Formula, Space group, Case, Method, Remark, Surface energy [J/m2]
(11-20)-oriented CuInSSe surface, "R3m, #160", thickness t = 8.0 Å, PET-OMAD-S (machine-learned potential), -, 0.34
TaNb4N5, I4/m, "(001) surface, 8.7 Å film", DFT-PBEsol, -, 1.39
(1 0 0)-oriented Li3PS2Se2 surface, "P-421m, #113", thickness t = 15.4 Å, DFT-r2SCAN, doubtful: it includes the strain energy of another functional's geometry, 0.28
(11-20)-oriented ordered MgS0.5Se0.5 surface, "R3m, #160", thickness t = 8.3 Å, SevenNet-l3i5+D3(BJ) (machine-learned potential), -, 0.72
(1 0 0)-oriented Sr2ZrSnO6 surface, "I4/m, #87", thickness t = 5.8 Å, DFT-PBE, -, 0.91
(0 1 0)-oriented GeSi2N4 surface, "P21/m, #11", thickness t = 7.4 Å, DFT-PBE, doubtful: it includes the strain energy of another functional's geometry, 2.40
(11-20)-oriented Ga3NAs2 surface, "P3m1, #156", thickness t = 3.7 Å, MS2, doubtful: it includes the strain energy of another functional's geometry, 0.31
NaInTe2, I4/mcm, "(101) surface, 8.1 Å film", PET-OMat-S (machine-learned potential), -, 0.32
Ta6Mo, C2/m, "(001) surface, 7.2 Å film", DFT-PBEsol, -, 3.08
Nb2Se3, P21/m, "(010) surface, 3.4 Å film", DFT-PBE, -, 0.60
Sc2In2AlN5, C2/m, "(100) surface, 13.7 Å film", DFT-PBE, doubtful: it includes the strain energy of another functional's geometry, 2.41
(10-10)-oriented stage-1 LiC6 surface, -, thickness t = 7.5 Å, DFT-PBE, doubtful: it includes the strain energy of another functional's geometry, 3.78